Relaxed structures from a DFT study of Ge on As's site at the As core of the 90° Shockley partial in GaAs (F-43m)

They can include metastable forms and reference structures, such as a clean host or a free molecule. Learned potentials proposed many of the starting structures, and made any amorphous part.

The defect in the dipole's cell (As287Ga288Ge, charge +1), relaxed in r2SCAN:
576
Lattice="19.6274 -19.6999 0.0151 21.968 19.6999 -0.0305 0 0 16.0337" pbc="T T T"
Ga 22.719 -15.989 0.008
As 22.619 -13.536 0.006
Ga 17.992 -12.712 0.009
As 10.981 -10.255 0.019
As 17.966 -10.25 0.007
As 24.875 -10.235 0.001
Ga 20.285 -9.433 0.005
As 20.322 -6.974 0.006
As 27.201 -6.992 0.002
Ga 22.64 -6.151 0.003
Ga 29.504 -6.196 0.022
Ga 8.6 -6.127 0.014
Ga 15.701 -6.144 0.001
As 29.58 -3.752 0.016
As 8.509 -3.663 0.016
As 15.825 -3.685 -0.001
As 22.762 -3.691 0.002
Ga 3.813 -2.872 0.009
Ga 18.186 -2.871 0.003
Ga 25.085 -2.863 -0.005
As 18.522 -0.425 0.002
Ga 1.112 0.421 0.007
As 35.433 2.81 -0.001
As 21.143 2.872 -0.004
As 14.354 3.001 -0.004
Ga 23.479 3.708 -0.006
Ga 37.738 3.702 -0.016
Ga 16.644 3.754 -0.002
As 30.6 6.109 0.026
As 16.711 6.187 0.007
As 23.586 6.163 -0.003
Ga 19.008 6.994 -0.002
Ga 25.918 6.973 0.001
Ga 32.938 6.953 -0.002
As 12.133 9.414 -0.009
As 19.025 9.439 0.002
As 25.95 9.437 -0.003
Ga 14.432 10.212 0.028
Ga 21.323 10.266 -0.007
Ga 28.276 10.257 0.007
As 21.283 12.721 -0.011
As 28.249 12.726 -0.009
Ga 16.685 13.475 -0.01
Ga 23.585 13.542 -0.015
As 23.476 15.999 -0.025
Ga 18.844 16.799 -0.025
As 3.465 -0.416 0.06
Ga 7.896 0.424 0.067
Ga 30.602 3.621 0.074
As 14.402 12.646 0.07
Ga 31.88 -2.957 0.203
Ga 13.897 0.618 0.248
Ge 32.418 -0.625 0.732
Ga 11.625 0.618 1.328
As 34.719 -0.61 1.752
Ga 12.176 -6.062 1.946
As 12.235 -3.574 1.861
Ga 24.328 0.425 1.931
As 10.965 2.935 1.903
As 16.978 -16.821 2.004
Ga 19.278 -15.985 2.01
As 19.166 -13.533 2.009
As 26.042 -13.501 1.99
Ga 14.464 -12.749 2.013
Ga 21.468 -12.71 2.007
As 14.465 -10.264 2.008
As 21.436 -10.257 2.007
As 28.306 -10.255 1.993
Ga 30.616 -9.5 2.005
Ga 9.817 -9.398 2.027
Ga 16.798 -9.436 2.013
Ga 23.738 -9.43 2.008
As 30.608 -7.079 2.01
As 16.839 -6.966 2.018
As 23.767 -6.979 2.007
As 9.829 -6.903 2.014
Ga 19.176 -6.154 2.012
Ga 26.073 -6.171 2.001
As 5.025 -3.674 2.022
As 19.303 -3.693 2.018
As 26.168 -3.717 2
Ga 35.105 -3.012 2.012
Ga 21.642 -2.859 2.003
Ga 28.474 -2.924 2.003
Ga 14.673 -2.822 1.983
As 28.781 -0.469 1.966
As 21.967 -0.411 1.984
Ga 17.485 0.427 2.024
Ga 39.274 0.425 1.963
As 4.235 2.876 1.998
As 17.716 2.877 2.004
As 24.64 2.872 1.987
Ga 34.135 3.561 2.004
Ga 20.026 3.704 2.002
Ga 27.018 3.665 1.995
Ga 6.487 3.764 1.962
Ga 13.213 3.825 1.977
As 27.091 6.137 1.999
As 34.1 6.068 1.992
As 13.269 6.24 2.006
As 20.13 6.157 2.003
Ga 29.439 6.942 2.038
Ga 8.7 7.017 1.951
Ga 15.578 6.987 2.012
Ga 22.441 6.988 2.001
As 15.582 9.42 2.027
As 22.474 9.446 2
As 29.462 9.432 2.012
Ga 17.873 10.244 2.007
Ga 24.79 10.268 1.999
As 17.832 12.69 2.004
As 24.762 12.731 1.993
Ga 20.117 13.526 1.994
Ga 27.08 13.562 1.998
As 20.005 15.979 1.98
Ga 22.285 16.814 1.976
As 21.974 19.272 1.975
Ga 32.894 -6.291 2.12
Ga 7.344 -2.808 2.059
As 15.181 -0.403 2.065
Ga 4.637 0.431 2.056
As 31.696 2.773 2.134
As 32.854 -3.873 2.225
As 7.027 -0.351 2.198
Ga 31.063 0.36 2.44
As 11.757 -0.367 3.665
Ga 35.698 0.393 3.835
Ga 11.171 -2.767 3.917
As 38.092 -0.429 3.919
Ga 27.634 0.402 3.91
Ga 9.857 3.813 3.935
As 9.845 6.238 3.949
As 20.435 -16.822 4.013
Ga 22.722 -15.986 4.015
As 15.673 -13.546 4.011
As 22.614 -13.539 4.012
Ga 17.992 -12.719 4.012
Ga 24.904 -12.714 4.008
As 10.981 -10.265 4.024
As 17.968 -10.259 4.012
As 24.863 -10.271 4.009
Ga 27.159 -9.472 4
Ga 13.303 -9.394 4.004
Ga 20.286 -9.44 4.011
As 20.325 -6.982 4.011
As 27.159 -7.041 4.007
As 13.323 -6.902 3.984
Ga 29.469 -6.325 4.01
Ga 22.639 -6.153 4.008
Ga 15.679 -6.116 4.019
Ga 8.672 -6.019 4.025
As 29.458 -3.913 3.998
As 36.239 -3.772 4.027
As 22.757 -3.698 4.006
As 15.775 -3.646 4.03
As 8.694 -3.506 4.027
Ga 3.788 -2.883 4.015
Ga 18.158 -2.853 4.017
Ga 25.074 -2.877 3.999
As 3.454 -0.426 4.014
As 25.333 -0.423 3.98
Ga 1.128 0.426 3.991
Ga 20.865 0.424 4.016
As 28.15 2.827 4.025
As 35.414 2.843 3.985
As 14.291 2.883 3.965
As 21.154 2.873 4.003
As 7.572 2.994 3.987
Ga 16.59 3.695 4.005
Ga 23.491 3.702 3.994
Ga 37.744 3.694 3.971
As 16.685 6.145 4.015
As 23.598 6.164 4
Ga 32.94 6.939 4.003
Ga 12.138 7.023 4.007
Ga 18.987 6.966 4.006
Ga 25.93 6.984 4
As 12.13 9.446 4.012
As 19.014 9.417 4.007
As 25.971 9.456 3.999
Ga 14.442 10.196 4.041
Ga 21.313 10.252 4.004
Ga 28.301 10.295 4.007
As 21.274 12.707 3.998
As 28.306 12.782 3.996
Ga 16.691 13.483 4.019
Ga 23.575 13.53 3.994
As 23.459 15.987 3.983
Ga 18.851 16.819 3.98
As 18.507 -0.407 4.066
Ga 14.059 0.42 4.058
Ga 30.574 3.615 4.122
As 30.594 6.104 4.073
As 14.425 12.619 4.08
Ga 31.673 -3.039 4.226
Ga 8.053 0.61 4.261
As 31.135 -0.636 4.769
Ga 10.32 0.612 5.349
As 28.837 -0.622 5.772
As 34.786 -0.479 5.908
Ga 39.257 0.419 5.921
As 10.944 2.93 5.916
As 16.958 -16.826 6.011
Ga 19.266 -15.993 6.016
As 19.157 -13.539 6.019
As 26.042 -13.498 6.025
Ga 14.504 -12.707 6.015
Ga 21.462 -12.719 6.019
As 21.429 -10.265 6.018
As 28.309 -10.254 6.005
As 14.483 -10.237 6.005
Ga 30.612 -9.476 6.032
Ga 9.818 -9.403 6.028
Ga 16.812 -9.426 6.014
Ga 23.73 -9.44 6.012
As 16.851 -6.965 6.01
As 23.754 -6.993 6.015
As 30.605 -7.049 6.038
As 9.828 -6.908 6.026
Ga 19.185 -6.153 6.013
Ga 26.06 -6.202 6.013
Ga 12.173 -6.063 6.007
As 26.125 -3.757 6.014
As 5.003 -3.699 6.012
As 19.31 -3.695 6.011
As 12.226 -3.57 6.003
Ga 28.426 -3.027 5.986
Ga 21.649 -2.865 6.011
Ga 35.08 -2.943 6.011
Ga 7.315 -2.83 6.012
As 21.969 -0.417 6.018
Ga 4.484 0.435 6.038
Ga 24.293 0.438 6.001
As 4.231 2.887 6.006
As 17.698 2.867 6.012
As 24.618 2.882 6.008
Ga 13.236 3.729 5.975
Ga 20.019 3.692 6.005
Ga 26.98 3.696 5.999
Ga 34.238 3.679 6.026
Ga 6.496 3.766 6.018
As 20.126 6.149 6.009
As 34.153 6.146 6.006
As 13.258 6.171 5.996
As 27.078 6.159 6.013
Ga 8.706 7.012 5.969
Ga 15.56 6.964 6.021
Ga 22.44 6.977 6.004
Ga 29.422 6.972 6.047
As 15.578 9.402 6.041
As 22.472 9.436 6.005
As 29.456 9.451 6.021
Ga 17.873 10.223 6.013
Ga 24.788 10.255 6.003
As 17.843 12.666 6.01
As 24.755 12.717 5.997
Ga 20.12 13.528 6.001
Ga 27.07 13.542 5.994
As 20.011 15.986 5.986
Ga 22.291 16.823 5.987
As 21.986 19.284 5.962
Ga 32.903 -6.285 6.09
Ga 14.638 -2.793 6.057
As 6.779 -0.41 6.096
Ga 17.331 0.426 6.068
As 31.91 2.818 6.141
As 32.866 -3.853 6.165
As 14.932 -0.341 6.195
Ga 32.551 0.429 6.446
As 10.19 -0.396 7.671
Ga 10.827 -2.793 7.918
As 25.495 -0.42 7.942
Ga 27.894 0.414 7.899
Ga 35.93 0.383 7.869
Ga 9.871 3.782 7.933
As 20.432 -16.823 8.021
Ga 22.72 -15.987 8.025
As 15.677 -13.534 8.024
As 22.621 -13.534 8.022
Ga 17.995 -12.71 8.026
Ga 24.902 -12.673 8.017
As 10.98 -10.258 8.036
As 17.967 -10.249 8.024
As 24.878 -10.232 8.018
Ga 13.312 -9.422 8.014
Ga 20.285 -9.432 8.022
Ga 27.183 -9.432 8.009
As 20.322 -6.973 8.023
As 27.203 -6.987 8.019
As 13.352 -6.945 7.992
Ga 22.64 -6.151 8.021
Ga 29.509 -6.196 8.037
Ga 8.6 -6.126 8.031
Ga 15.7 -6.145 8.018
As 36.229 -3.794 8
As 8.509 -3.662 8.033
As 15.824 -3.686 8.016
As 22.761 -3.691 8.02
As 29.565 -3.74 8.03
Ga 3.815 -2.871 8.027
Ga 18.186 -2.872 8.021
Ga 25.083 -2.863 8.012
As 18.52 -0.426 8.021
As 38.234 -0.439 7.958
Ga 1.117 0.423 8.024
Ga 20.847 0.426 8.006
As 35.445 2.821 8.014
As 7.624 2.892 8.001
As 21.142 2.873 8.014
As 28.185 2.855 7.981
As 14.354 3 8.013
Ga 23.477 3.709 8.011
Ga 37.753 3.707 8
Ga 16.645 3.752 8.015
As 30.601 6.102 8.043
As 9.839 6.211 7.968
As 16.712 6.184 8.023
As 23.584 6.164 8.014
Ga 32.939 6.949 8.012
Ga 12.139 6.987 7.997
Ga 19.008 6.992 8.015
Ga 25.916 6.974 8.018
As 12.134 9.415 8.007
As 19.027 9.437 8.02
As 25.949 9.438 8.014
Ga 14.432 10.209 8.044
Ga 21.325 10.264 8.01
Ga 28.274 10.26 8.024
As 21.285 12.719 8.005
As 28.249 12.728 8.008
Ga 16.69 13.466 8.006
Ga 23.587 13.541 8.002
As 23.478 15.999 7.992
Ga 18.851 16.797 7.992
As 3.469 -0.416 8.078
Ga 7.897 0.425 8.084
Ga 30.593 3.612 8.093
As 14.405 12.646 8.084
Ga 31.88 -3.014 8.229
Ga 13.897 0.618 8.264
As 32.437 -0.623 8.739
Ga 11.625 0.618 9.345
As 34.732 -0.619 9.754
As 12.235 -3.574 9.878
As 10.965 2.935 9.92
As 16.982 -16.818 10.023
Ga 19.283 -15.982 10.028
As 19.167 -13.531 10.026
As 26.043 -13.5 10.007
Ga 14.467 -12.749 10.03
Ga 21.47 -12.709 10.024
As 14.465 -10.264 10.025
As 21.438 -10.256 10.023
As 28.307 -10.254 10.01
Ga 30.617 -9.501 10.021
Ga 9.817 -9.399 10.043
Ga 16.798 -9.436 10.03
Ga 23.739 -9.429 10.025
As 30.607 -7.077 10.027
As 16.839 -6.966 10.035
As 23.769 -6.978 10.023
As 9.828 -6.904 10.031
Ga 19.176 -6.154 10.029
Ga 26.075 -6.171 10.02
Ga 12.176 -6.063 9.963
As 5.026 -3.673 10.039
As 19.303 -3.693 10.035
As 26.167 -3.715 10.017
Ga 35.108 -3.039 10.022
Ga 21.642 -2.859 10.021
Ga 28.475 -2.931 10.033
Ga 14.673 -2.823 10
As 28.79 -0.475 9.966
As 21.965 -0.41 10.003
Ga 17.484 0.427 10.042
Ga 24.325 0.427 9.953
Ga 39.279 0.431 9.979
As 4.236 2.876 10.015
As 17.715 2.876 10.022
As 24.637 2.873 10.004
Ga 34.153 3.564 10.021
Ga 20.025 3.704 10.02
Ga 27.015 3.667 10.014
Ga 6.487 3.765 9.979
Ga 13.213 3.824 9.994
As 27.089 6.138 10.015
As 34.1 6.068 10.009
As 13.269 6.24 10.022
As 20.13 6.157 10.021
Ga 8.701 7.018 9.968
Ga 15.578 6.985 10.027
Ga 22.44 6.988 10.019
As 15.583 9.418 10.041
As 22.475 9.445 10.017
As 29.462 9.433 10.026
Ga 17.874 10.242 10.024
Ga 24.79 10.268 10.017
As 17.834 12.688 10.022
As 24.763 12.731 10.01
Ga 20.12 13.524 10.011
Ga 27.08 13.563 10.015
As 20.008 15.977 9.998
Ga 22.288 16.814 9.993
As 21.976 19.273 9.991
Ga 32.894 -6.297 10.133
Ga 7.345 -2.808 10.076
As 15.18 -0.404 10.082
Ga 4.64 0.432 10.073
As 31.706 2.769 10.148
Ga 29.437 6.944 10.051
As 7.029 -0.351 10.215
As 32.854 -3.869 10.257
Ga 31.039 0.386 10.479
As 11.756 -0.367 11.682
Ga 11.171 -2.767 11.934
As 38.088 -0.432 11.923
Ga 27.654 0.4 11.928
Ga 35.695 0.404 11.906
As 20.437 -16.822 12.031
Ga 22.723 -15.985 12.032
As 15.673 -13.544 12.03
As 22.614 -13.538 12.029
Ga 17.993 -12.718 12.029
Ga 24.904 -12.713 12.025
As 10.982 -10.265 12.041
As 17.969 -10.259 12.029
As 24.864 -10.27 12.026
Ga 27.16 -9.471 12.018
Ga 13.303 -9.394 12.021
Ga 20.287 -9.439 12.028
As 20.326 -6.981 12.028
As 27.161 -7.04 12.025
As 13.323 -6.902 12.001
Ga 29.472 -6.326 12.032
Ga 22.641 -6.152 12.026
Ga 15.679 -6.115 12.037
Ga 8.672 -6.019 12.041
As 29.466 -3.912 12.022
As 36.236 -3.768 12.049
As 22.76 -3.697 12.022
As 15.774 -3.646 12.047
As 8.694 -3.506 12.044
Ga 3.788 -2.884 12.032
Ga 18.157 -2.853 12.035
Ga 25.078 -2.875 12.019
As 3.456 -0.426 12.03
As 25.347 -0.422 11.992
Ga 1.13 0.427 12.007
Ga 20.864 0.425 12.035
As 28.153 2.828 12.039
As 14.29 2.883 11.982
As 21.153 2.873 12.02
As 35.415 2.851 12.009
As 7.572 2.994 12.004
Ga 16.589 3.695 12.022
Ga 23.491 3.703 12.012
Ga 37.748 3.695 11.991
Ga 9.857 3.812 11.952
As 16.684 6.145 12.032
As 9.845 6.238 11.966
As 23.598 6.165 12.017
Ga 32.94 6.939 12.023
Ga 12.138 7.023 12.024
Ga 18.987 6.967 12.024
Ga 25.93 6.984 12.018
As 12.129 9.446 12.029
As 19.014 9.417 12.025
As 25.971 9.456 12.016
Ga 21.313 10.252 12.021
Ga 28.301 10.295 12.024
As 21.274 12.707 12.015
As 28.306 12.782 12.013
Ga 16.69 13.485 12.034
Ga 23.576 13.53 12.011
As 23.459 15.986 12
Ga 18.85 16.816 11.994
As 18.506 -0.407 12.084
Ga 14.059 0.42 12.075
Ga 30.576 3.622 12.143
As 30.593 6.106 12.08
Ga 14.443 10.194 12.053
As 14.426 12.617 12.092
Ga 31.678 -3.033 12.27
Ga 8.053 0.61 12.278
As 31.177 -0.623 12.797
Ga 10.32 0.612 13.366
As 28.865 -0.625 13.783
As 34.757 -0.48 13.937
Ga 39.254 0.419 13.938
As 10.944 2.93 13.933
As 16.956 -16.826 14.03
Ga 19.264 -15.994 14.033
As 19.156 -13.539 14.037
As 26.041 -13.5 14.042
Ga 14.503 -12.705 14.034
Ga 21.462 -12.719 14.036
As 21.429 -10.265 14.035
As 28.308 -10.256 14.022
As 14.483 -10.235 14.022
Ga 30.61 -9.479 14.049
Ga 9.818 -9.402 14.045
Ga 16.813 -9.425 14.031
Ga 23.73 -9.44 14.029
As 16.852 -6.964 14.027
As 23.755 -6.992 14.031
As 9.828 -6.908 14.043
Ga 19.186 -6.152 14.03
Ga 26.062 -6.2 14.032
Ga 12.173 -6.063 14.024
As 26.132 -3.755 14.031
As 5.003 -3.7 14.029
As 19.312 -3.695 14.027
As 12.226 -3.57 14.02
Ga 28.438 -3.03 14.017
Ga 21.65 -2.864 14.028
Ga 35.067 -2.937 14.032
Ga 7.314 -2.83 14.029
As 21.974 -0.416 14.033
Ga 24.302 0.437 14.016
As 4.231 2.886 14.023
As 17.698 2.868 14.03
As 24.621 2.882 14.024
Ga 13.236 3.729 13.992
Ga 20.019 3.693 14.022
Ga 26.984 3.693 14.019
Ga 6.496 3.765 14.035
As 34.154 6.15 14.025
As 13.258 6.172 14.013
As 20.126 6.15 14.027
As 27.079 6.157 14.029
Ga 8.705 7.01 13.986
Ga 15.559 6.967 14.037
Ga 22.44 6.977 14.021
As 22.472 9.436 14.023
As 29.456 9.45 14.036
Ga 17.871 10.226 14.029
Ga 24.788 10.255 14.02
As 17.839 12.67 14.028
As 24.755 12.717 14.014
Ga 20.117 13.529 14.017
Ga 27.07 13.541 14.011
As 20.007 15.986 14.003
Ga 22.288 16.823 14.002
As 21.984 19.283 13.973
As 30.604 -7.054 14.059
Ga 32.903 -6.291 14.104
Ga 14.638 -2.793 14.074
As 6.778 -0.41 14.113
Ga 4.483 0.434 14.055
Ga 17.331 0.426 14.086
As 31.898 2.834 14.142
Ga 34.225 3.683 14.051
Ga 29.423 6.971 14.062
As 15.576 9.404 14.057
As 32.864 -3.873 14.193
As 14.931 -0.341 14.212
Ga 32.523 0.453 14.554
As 10.189 -0.396 15.688
Ga 10.827 -2.793 15.935
Ga 27.909 0.412 15.922
Ga 35.922 0.362 15.907
Ga 9.871 3.782 15.95
As 20.43 -16.824 16.038
As 15.674 -13.537 16.042
Ga 24.9 -12.675 16.034
Ga 13.312 -9.42 16.031
Ga 27.179 -9.435 16.026
As 13.353 -6.944 16.008
As 36.221 -3.788 16.022
As 25.504 -0.422 15.955
As 38.234 -0.438 15.97
Ga 20.85 0.426 16.02
As 7.624 2.891 16.017
As 28.192 2.855 15.998
As 9.839 6.211 15.984
Ga 12.139 6.987 16.015
